DFT results

ordered Zn$_{0.5}$Hg$_{0.5}$S$_{0.5}$Te$_{0.25}$Se$_{0.25}$ (space group Pm, monoclinic) by HSE (remark: doubtful: it includes the strain energy of another functional's geometry) → alloy formation enthalpy from the P3m1 parent compounds ZnHgSSe and ZnHgSTe 2.071 meV per atom